Calculated properties

crystal & symmetry & case & method & remark & result \\
\hline
KAuCdS2 & P2/c & P substituting for S, 1 in 12 & HSE06 & - & calculated widest band gap in the vicinity of the Fermi level 1.522 eV; calculated energy separation between the highest filled and lowest empty states 1.289 eV; total magnetization of the cell 1 Bohr magnetons; highest spin magnetic moment among all atomic sites 0.339 Bohr magnetons \\
RuRhCo & No. 156 & neutral Rh antisite on the Ru site (RhRu), supercell size: 27 atoms & HSE06 & - & mean density of states in a window of roughly ±0.4 eV centred on E$_F$ 0.686 states/eV per atom; spin polarization around the Fermi energy -8.20 %; highest spin magnetic moment among all atomic sites 2.342 Bohr magnetons \\
La$_4$Cu$_3$S$_4$O$_4$ & No. 42 & neutral Cu vacancy (VCu) (site 1 of 2), relative to the pure elements, supercell of 30 atoms & r2SCAN & - & formation energy E$_f$ 0.97 eV \\
TiNi4 & I4/m & (110) surface, 4.0 Å film & r2SCAN+rVV10 & doubtful: the average over energy may be far from the value at the Fermi level itself, and can even change the other way & mean density of states in a window of roughly ±0.2 eV centred on E$_F$ 1.341 states/eV per atom \\
Na$_2$LiRhH$_6$ & No. 225 & (110) slab, thickness t = 7.6 Å & MS-B86bl & - & calculated E$_g$^dir 3.264 eV \\
ordered NaBr$_{0.2}$I$_{0.8}$ & No. 139 & Te atom occupying an I lattice site (TeI) (site 2 of 2), 1 in every 12 substituted & PBEsol & - & total magnetization of the cell 1 Bohr magnetons; highest spin magnetic moment among all atomic sites 0.560 Bohr magnetons \\
Nb$_5$WC$_2$N$_4$ & No. 44 & - & r2SCAN+SOC & - & mean density of states in a window of roughly ±0.4 eV centred on E$_F$ 0.312 states/eV per atom \\
BaMg2AuZn & I4mm & (100) surface, 9.0 Å film & HSE06 & doubtful: it includes the strain energy of another functional's geometry & γ$_{surf}$ 0.64 J/m² \\
Ba$_4$Sb$_3$ & No. 220 & neutral native Sb interstitial (Sb$_{i}$), supercell size: 28 atoms, chemical potential limit: Ba-rich & rMS-RPBEl & doubtful: it includes the strain energy of another functional's geometry & formation energy E$_f$ 2.23 eV \\
Fr4RbBr5 & Immm & - & PBEsol & - & mean atomic volume 47.6 Å³ per atom \\
Ca$_3$Ag$_2$F$_8$ & No. 10 & (001) slab, thickness t = 9.6 Å & LDA & doubtful: it includes the strain energy of another functional's geometry & γ$_{surf}$ 0.54 J/m² \\
ordered HgS$_{0.75}$Te$_{0.125}$Se$_{0.125}$ & No. 6 & - & MS1 & doubtful: it includes the strain energy of another functional's geometry & mixing energy relative to Hg$_4$S$_3$Se and Hg$_4$S$_3$Te in the Pmn21 structure 1.273 meV atom⁻¹ \\
SnSb$_2$Te$_4$ & No. 166 & Co atom occupying a Sn lattice site (CoSn), 1 in every 4 substituted & vdW-DF2 & doubtful: it includes the strain energy of another functional's geometry & energy of substitution 1.82 eV \\
Pb$_7$S$_3$Se$_4$ & No. 12 & neutral Se antisite on the S site (SeS) (site 2 of 2), relative to the pure elements, supercell of 28 atoms & LAK & doubtful: it includes the strain energy of another functional's geometry & formation energy E$_f$ 0.27 eV \\
Sr2Pt2Al3 & C2/m & (001) surface, 19.4 Å film & HSE06 & - & mean density of states in a window of roughly ±0.2 eV centred on E$_F$ 0.324 states/eV per atom \\
VRh & No. 123 & Mo atom occupying a vanadium lattice site (Mo$_{V}$), 1 in every 16 substituted & r2SCAN & - & mean density of states in a window of roughly ±0.4 eV centred on E$_F$ 0.999 states/eV per atom \\
YSc$_2$InN$_4$ & No. 65 & - & mTASK & - & calculated widest band gap in the vicinity of the Fermi level 1.731 eV; calculated energy separation between the highest filled and lowest empty states 1.731 eV \\
Ni$_6$SbTe$_2$ & No. 107 & Se atom occupying a Te lattice site (SeTe) (8-fold site), 1 in every 8 substituted & r2SCAN & - & mean density of states in a window of roughly ±0.4 eV centred on E$_F$ 0.683 states/eV per atom \\
PdCu$_2$Sn$_2$ & No. 187 & - & r2SCAN & - & unit cell dimension a 4.437 Å; c-axis length 5.273 Å; ρ 8.697 g/cm3; mean nearest-neighbor separation 2.563 Å; min. internuclear distance 2.527 Å \\
Ag2AlBSe4 & I-4 & (100) surface, 8.6 Å film & r2SCAN & - & E$_{vac}$ − E$_{VBM}$ 5.66 eV \\
EuRu$_2$P$_2$ & No. 139 & neutral P antisite on the Ru site (PRu), supercell size: 25 atoms & vdW-DF2 & - & mean density of states in a window of roughly ±0.4 eV centred on E$_F$ 1.200 states/eV per atom; spin polarization around the Fermi energy 66.02 %; total magnetization of the cell 33.87 Bohr magnetons; highest spin magnetic moment among all atomic sites 6.465 Bohr magnetons \\
BeAg2Cl4 & #121 & - & M06-SX & doubtful: it relaxed to a cell whose proportions differ from the given one's by over 8% & calculated bandgap 4.40 eV \\
Pb$_2$GeBr$_6$ & No. 162 & - & rev-vdW-DF2 & - & mean atomic volume 33.5 Å³ per atom \\
ordered In$_{0.25}$Ga$_{0.75}$Te$_{0.25}$Se$_{0.75}$ & No. 156 & I atom occupying a Te lattice site (ITe), 1 in every 4 substituted & rVV10 & doubtful & energy of substitution 0.01 eV \\